extra iridium atom in CH2-bridged organosilicate glass (SiCOH) with a CH2 bridge fraction of 0.25, in the 0 charge state, mean over the most stable site of each cell | DFT (r2SCAN) (remark: this method missed its lab check; the glass is a bond-switching model) | shortest interatomic distance from Ir 2.04 Å